Simulation summary

r2SCAN with HSE06 band edges run on NaSn2(PO4)3 [R-3c, No. 167], Na-site Tb (remark: further charges may be stable) finished: zero-phonon line (ZPL) for hole capture at q = 0 = 2.68 eV, relaxation energy E_rel (hole capture, initial charge 0) = 1.39 eV, average phonon energy for hole capture in charge state 0 = 64 meV, classical barrier for nonradiative hole capture in charge state 0 = 0.30 eV, E_em (radiative h⁺ capture, initial charge 0) = 1.29 eV, PL FWHM (300 K, hole capture, initial charge 0) = 0.76 eV
r2SCAN+rVV10 with HSE06 band edges run on CsAs2Se3 [Pnma], Se vacancy, site 8d at 0.12 0.51 0.34 (remark: further charges may be stable) finished: zero-phonon line energy E_ZPL for capture of an electron by the defect with charge +1 = 1.28 eV, d_FC (electron capture, initial charge state +1) = 0.73 eV, ⟨ħω⟩ (e⁻ capture, initial q = +1) = 9 meV, lower limit of the Huang-Rhys parameter for electron capture at q = +1 = 76.8, classical barrier height E_b for radiationless electron capture at defect charge +1 = 0.11 eV, emission peak energy for radiative electron capture in charge state +1 = 0.55 eV
r2SCAN with HSE06 band edges run on K2Sn(NH2)6 [R-3, No. 148], Sn-site Al finished: zero-phonon line energy E_ZPL for capture of an electron by the defect with charge 0 = 1.42 eV, d_FC (electron capture, initial charge state 0) = 1.13 eV, ⟨ħω⟩ (e⁻ capture, initial q = 0) = 62 meV, lower limit of the Huang-Rhys parameter for electron capture at q = 0 = 18.2, classical barrier height E_b for radiationless electron capture at defect charge 0 = 0.02 eV
r2SCAN with HSE06 band edges run on A-La2O3, interstitial Cl atom finished: zero-phonon line energy E_ZPL for capture of an electron by the defect with charge 0 = 3.15 eV, d_FC (electron capture, initial charge state 0) = 1.70 eV, emission peak energy for radiative electron capture in charge state 0 = 1.45 eV, emission FWHM at 300 K for electron capture in charge state 0 = 0.83 eV
HSE06 run on ordered In0.25Al0.75P [P-43m, No. 215], P-site vacancy finished: zero-phonon line (ZPL) for hole capture at q = 0 = 1.70 eV, relaxation energy E_rel (hole capture, initial charge 0) = 0.43 eV, average phonon energy for hole capture in charge state 0 = 27 meV, lower limit of the Huang-Rhys parameter for hole capture at q = 0 = 15.8, classical barrier for nonradiative hole capture in charge state 0 = 0.92 eV, E_em (radiative h⁺ capture, initial charge 0) = 1.27 eV
r2SCAN with HSE06 band edges run on B3 BeTe, interstitial Te finished: zero-phonon line energy E_ZPL for capture of an electron by the defect with charge +1 = 2.26 eV, d_FC (electron capture, initial charge state +1) = 0.14 eV, ⟨ħω⟩ (e⁻ capture, initial q = +1) = 49 meV, lower limit of the Huang-Rhys parameter for electron capture at q = +1 = 2.8, classical barrier height E_b for radiationless electron capture at defect charge +1 = 8.25 eV, emission peak energy for radiative electron capture in charge state +1 = 2.13 eV
r2SCAN with HSE06 band edges run on wolframite-type MgMoO4, O-site Cl, Wyckoff position 4g (0.28, 0.39, 0.06) (remark: further charges may be stable) finished: zero-phonon line (ZPL) for hole capture at q = 0 = 3.05 eV, relaxation energy E_rel (hole capture, initial charge 0) = 0.77 eV, average phonon energy for hole capture in charge state 0 = 81 meV, lower limit of the Huang-Rhys parameter for hole capture at q = 0 = 9.6, classical barrier for nonradiative hole capture in charge state 0 = 1.67 eV, E_em (radiative h⁺ capture, initial charge 0) = 2.27 eV
r2SCAN with HSE06 band edges run on Ca2Ti3O8 [C2/m], Ti on Ca's site (remark: further charges may be stable) finished: zero-phonon line energy E_ZPL for capture of an electron by the defect with charge +3 = 3.59 eV, d_FC (electron capture, initial charge state +3) = 1.54 eV, ⟨ħω⟩ (e⁻ capture, initial q = +3) = 68 meV, lower limit of the Huang-Rhys parameter for electron capture at q = +3 = 22.6, classical barrier height E_b for radiationless electron capture at defect charge +3 = 0.69 eV, emission peak energy for radiative electron capture in charge state +3 = 2.06 eV